Calculations on AgAlO2 in I-42d with r2SCAN yield a mean Bader charge (Ag) of 0.61 e, a mean Bader charge (Al) of 2.56 e and a mean Bader charge (O) of -1.59 e.
With r2SCAN+rVV10, we obtain for the cesium beryllium gold sulfide CsBeAuS2 in Cmme a mean Bader charge (Cs) of 0.82 e, a mean Bader charge (Be) of 1.67 e, a mean Bader charge (Au) of 0.05 e and a mean Bader charge (S) of -1.27 e.